Computed values

Calculations on P₃NSe₃ in R3 with a fit to the RPA's screening (on r2SCAN's bands) yield an inverse screening radius of 1.21 Å⁻¹.